DFT results

Within TASK, the (100) ordered In0.4Ga0.6As0.4Sb0.6 surface (No. 44) (film 8.6 angstroms in thickness) is found to have an E_vac − E_VBM of 4.69 eV.

The (11-20) surface of HfCu2 (P6/mmm) (10.6 Å film) was studied in r²SCAN+rVV10, where its surface energy σ equals 2.45 J/m2.

Within r²SCAN+D3(BJ)-ATM, sulfur at the chlorine position in Cs2TaClBr5 (No. 107) (on 1 of 4 sublattice sites) is found to have a ΔE_sub of 0.19 eV.

the (100) YFeIrSi2 surface (No. 119) (film 8.0 angstroms in thickness) was studied in DFT (r2SCAN), where its workfunction equals 4.30 eV.

The (100) surface of BaAuAl2Ge (I4mm) (13.3 Å film) was studied in DFT (r2SCAN), where its density of electronic states g(E) within roughly 0.2 eV on either side of the Fermi level equals 0.428 states/eV per atom.

Iodine at the selenium position in GeSe2 (germanium(IV) selenide) (No. 122) (on 1 of 32 sublattice sites) was studied in DD-r²SCANH, where its calculated largest Eg near the Fermi energy equals 1.349 eV, its calculated ε(lowest unoccupied) − ε(highest occupied) equals 1.140 eV, its total spin moment ms of the cell equals 1 μ_B and its highest spin moment of any atom equals 0.127 μ_B. Measurements on undoped GeSe2 (amorphous) find an optical gap of 2.2 eV (optical absorption).

HgZn4STe4 (F222) was studied in CAM-B3LYP, where its calculated energy band gap equals 4.31 eV.

A neutral Sn vacancy (6-fold site) in Co3Sn4 (R-3m) (28-atom cell, Sn-rich) was studied in DFT (r2SCAN), where its ΔEf equals 2.02 eV.

TaPd (P4/mmm) was studied in DFT (r2SCAN), where its cell parameter a equals 2.798 Å, its cell length c equals 4.098 Å, its D_calc equals 14.87 g/cm³, its mean nearest-neighbour distance equals 2.798 Å and its separation of the closest pair of atoms equals 2.798 Å.

Within OFR2, the (0001) Cr3N2 surface (No. 167) (film 9.4 angstroms in thickness) is found to have a workfunction of 5.52 eV.

Within DFT (r2SCAN), iodine at the chlorine position (site 2 of 3) in K2MnHgCl6 (No. 2) (on 1 of 18 sublattice sites) (remark: not the ground state) is found to have a total spin moment ms of the cell of 15 μ_B and a highest spin moment of any atom of 4.497 μ_B.

the (110) Ir2PdGa3 surface (No. 123) (film 4.1 angstroms in thickness) was studied in r²SCAN+D3(BJ)+SOC, where its surface energy σ equals 2.00 J/m2.

Within DFT (r2SCAN), a neutral boron-site vacancy in CaRu2Zn2B (No. 123) (24-site supercell) is found to have an average outward relaxation of the first-neighbor shell around the defect of 0.052 Å and a maximum host-atom displacement of 0.091 Å.

the (100) Ni2AuZn surface (No. 59) (film 10.6 angstroms in thickness) was studied in PET-OMat-S (machine-learned potential), where its surface energy σ equals 1.30 J/m2.

La3Au3AsP2H3 (R3) was studied in hybrid DFT (HSE06), where its calculated energy band gap equals 0.65 eV.

Mg12W6O29N (Cm) was studied in vdW-DF2, where its calculated largest Eg near the Fermi energy equals 1.373 eV and its calculated ε(lowest unoccupied) − ε(highest occupied) equals 1.373 eV.

VCo5 (No. 12) was studied in SevenNet-0 (machine-learned potential), where its bulk modulus equals 184 GPa.

Hf4Pt2NiPdGe4 (No. 8) was studied in TPSS (remark: doubtful: it includes the strain energy of another functional's geometry), where its ΔEf equals -0.80 eV atom⁻¹.

ordered Cd0.75Zn0.25S0.75Te0.25 (No. 160) was studied in DFT (PBEsol), where its C13 equals 42.18 GPa, its C33 equals 96.09 GPa, its C44 equals 16.20 GPa, its ν (Hill average) equals 0.358, its polycrystalline longitudinal sound velocity equals 4.018 km/s and its transverse elastic wave velocity in the polycrystal equals 1.889 km/s.

the (100) CdVO3 surface (No. 62) (film 7.1 angstroms in thickness) was studied in BEEF-vdW (remark: doubtful: it includes the strain energy of another functional's geometry), where its surface energy σ equals 0.68 J/m2.

A neutral manganese self-interstitial in RbMnO6I (No. 149) (27-atom host supercell, chemical potentials taken from the elemental phases) was studied in hybrid DFT (HSE06) (remark: doubtful: it includes the strain energy of another functional's geometry), where its ΔEf equals -1.70 eV.

Silicon at the arsenic position (site 6 of 6) in ordered In0.5Ga0.5P0.25As0.75 (No. 6) (on 1 of 12 sublattice sites) was studied in DFT (LDA) (remark: doubtful: it includes the strain energy of another functional's geometry), where its ΔE_sub equals 1.29 eV.

Within hybrid DFT (HSE06), the (110) surface of Fe3RhCo2 (P4/mmm) (8.1 Å film) is found to have a workfunction of 4.68 eV.

Ag5SnSe6 (No. 12) was studied in TM, where its density of electronic states g(E) within roughly 0.4 eV on either side of the Fermi level equals 0.415 states/eV per atom.